| compound | symmetry | system | functional | remark | result |
|---|---|---|---|---|---|
| amorphous In-Ga oxide (In:Ga = 1:2) | - | Ga atom (bonded to 5 O; to 4 O without the defect; 2.97 Å from the defect) at an O vacancy with one H 3.6 Å away (charge -1; as H on metal; the missing O was bonded to 1 In and 2 Ga; the metals nearest to the vacant site are In at 1.5 Å, Ga at 1.7 Å, In at 2.5 Å, Ga at 3.0 Å and Ga at 3.3 Å) | r²SCAN | not checked against measurements; a learned potential made the glass; metals trap two of the electrons, and in HSE06 such forms are almost never as stable as charge +1; without the cell's charged background, about 0.2 eV higher per unit of positive charge; with the core hole its sign may differ | initial-state Ga 1s core-level binding energy shift relative to the Ga average in the defect-free film -0.03 eV; initial-state chemical shift of the Ga 1s XPS binding energy from the same atom's defect-free value -0.37 eV |
| pristine Ir(111) | - | ordered monolayer of the alcohol C4H10O (R-OH → RO* + ½ H2, R = butyl) | r2SCAN+rVV10 on rev-vdW-DF2 geometries | this kind of calculation missed its lab check | packing density with the lowest energy per molecule among 3.93, 4.49 and 5.24 3.93 molecules/nm² |
| clean GaN(10-10) slab | - | surface N atom (bonded to 3 Ga, and to C of the adsorbate; 0.3 Å below the adsorbate-free surface's top heavy atom) beside intact adsorbed CO2, coverage = 1.01/nm2 | r2SCAN+rVV10 | - | N–Ga bond length 1.94 angstrom; length of the N-C bond to the adsorbed species 1.39 angstrom |
| hexagonal cobalt | No. 194 | one-dimensional strain normal to (10-10), laterally clamped | r²SCAN | - | σ_true at 1.2% tensile strain 3.93 GPa; σ_true at 3% tensile strain 9.52 GPa; σ_true at 6% tensile strain 17.0 GPa; σ_true at 9% tensile strain 21.6 GPa; σ_true at 12% tensile strain 24.3 GPa |